Within r2SCAN+rVV10 and r2SCAN, triclinic strontium hydrogen selenite (space group P-1) is found to have a position of the strongest infrared absorption band of 3282 1/cm, a maximum IR mode intensity of 2053 km/mol, a total infrared intensity of 8056 km/mol and a highest polar LO phonon frequency of 3318 1/cm. Within r2SCAN+rVV10 and r2SCAN, tetragonal CuIn4AlSe8 (space group P-42m) is found to have a position of the strongest infrared absorption band of 222 1/cm, a maximum IR mode intensity of 526 km/mol, a total infrared intensity of 2802 km/mol and a highest polar LO phonon frequency of 372 1/cm. Within r2SCAN+rVV10 and PBEsol+U, patronite vanadium tetrasulfide is found to have a position of the strongest infrared absorption band of 367 1/cm, a maximum IR mode intensity of 105 km/mol, a total infrared intensity of 248 km/mol and a highest polar LO phonon frequency of 566 1/cm. hexagonal Ba3(BO3)P (space group P63/mmc) was studied in r²SCAN, where its position of the strongest infrared absorption band equals 1201 1/cm, its maximum IR mode intensity equals 3564 km/mol, its total infrared intensity equals 6363 km/mol and its highest polar LO phonon frequency equals 1246 1/cm.